Calculated properties

Crystal, System, Theory, Remark, Result
Li at the Σ5 symmetric tilt grain boundary on the (310) plane with [001] tilt axis in fcc Cu, areal solute density 1/0.81 nm⁻², r2SCAN, not checked against measurements, "segregation energy to the free surface, referenced to a substitutional solute in bulk Cu, most favourable site on either fracture surface (negative favours segregation) -1.07 eV"
Li at the Cu(111)/TiN(111) coincidence interface with N-terminated TiN, "one solute per 0.66 nm² of interface, lattice-matched at 4:3 surface cells with a 30° twist, mismatch strain of -2.4% and -2.4% taken up by TiN", r2SCAN, "not checked against measurements; an idealized interface, with no sites tried inside the TiN", solute segregation energy to the free TiN fracture surface relative to a substitutional site in bulk Cu (negative if bound) -3.04 eV
Bi at the Cu(111)/Ti(0001) coincidence interface, "area per solute 0.66 nm², surface cell ratio 4:3, relative rotation 30°, residual Ti strain -0.6% / -0.6%", r2SCAN, "not checked against measurements; an idealized interface, with no sites tried inside the Ti; the conductor would break within itself first", "segregation energy E_seg^surf for the Ti free surface exposed by fracture, measured from a substitutional bulk Cu site (< 0 if bound) -3.52 eV"
Ca at the coincidence interface of Cu(111) with Ru(0001), "one solute atom per 0.72 nm², matched at 13:12 surface cells, rotated by 16.1°, Ru strained by -2.7% and -2.7%", r2SCAN, "not checked against measurements; an idealized interface, with no sites tried inside the Ru; the conductor would break within itself first", "segregation energy E_seg^surf for the Ru free surface exposed by fracture, measured from a substitutional bulk Cu site (< 0 if bound) -2.96 eV"
Ni segregant at the O-terminated Cu(111)/SiO2(0001) coincidence interface (SiO2 as α-quartz), "one solute per 0.66 nm² of interface, lattice-matched at 4:1 surface cells with a 0° twist, mismatch strain of 2.8% and 2.8% taken up by SiO2", r2SCAN, "not checked against measurements; an idealized interface, with no sites tried inside the SiO2; the conductor would break within itself first; the bare oxygen-rich face may have a lower form", "solute free-surface segregation energy, Cu fracture surface vs bulk Cu substitutional site (negative if favourable) -0.11 eV"